formula	system	method	d(H_ads–W_surf), shortest [Å]	d(Si_ads–W_surf), shortest [Å]	z(Si, precursor) − z(top heavy atom, undisturbed layer) [Å]	net charge of the adsorbed molecule by Bader charge analysis [e]
bare W(110) slab	bis(diethylamino)silane adsorbed on a full inhibitor layer of aniline (bound by aniline → C6H6N* + ½ H2; 2.0 per nm²), less one molecule per cell,, surface cell area 1.48 nm²	r²SCAN+rVV10	1.81	2.52	-0.4	-0.72